r²SCAN run on monoclinic Pb3BiRu4O14 [C2] finished: density = 8.74 g/cm³, energy above competing phases = 29 meV/atom, cohesive energy = 4.64 eV/atom, states at Fermi level = 0.35 per eV per atom
r²SCAN run on monoclinic La2TiVO6 [P2_1/c] finished: shear modulus = 84 GPa, Young's modulus = 218 GPa
r²SCAN run on rhombohedral CoMn2Rh3O8 [R-3m] finished: bulk modulus = 191 GPa
r²SCAN run on Cu5PdSe4 [P-4], (101) surface finished: surface energy = 0.50 J/m2